Simulation summary

Hf3Ge3N4O6 (Amm2) | MACE-MPA-0+D3(BJ) (machine-learned potential) (remark: doubtful: the cell and its end members may not have kept one structure) | energy of mixing ΔE_mix (reference states: Hf₃N₂O₃ and Ge₃N₂O₃, both in space group Cmcm): 135.6 meV per atom
HfGe5N4O6 (Cm) | r2SCAN+rVV10 (remark: doubtful: the cell and its end members may not have kept one structure) | energy of mixing ΔE_mix (reference states: Hf₃N₂O₃ and Ge₃N₂O₃, both in space group Cmcm): 70.43 meV per atom